α-cristobalite SiO2(101) slab bearing 4.9 single silanols (≡Si-OH) per square nanometer of surface, band of the Hf-Cl stretch of Cl bonded to Hf (the higher in wavenumber of 2 such; one mode per cell) at the reacting site after the step Si-O-H* + HfCl4 → Si-O-HfCl3* + HCl (earlier: SiCl4 binds at O-H and loses Cl as HCl, then H2O replaces the grafted group's Cl with OH, releasing HCl (three times)), lateral cell size 1.6 nm² | rev-vdW-DF2 (remark: such values missed their lab check in r2SCAN+rVV10; the product may have lower forms; less sure, as it couples to atoms that were held) | harmonic frequency 366 cm^-1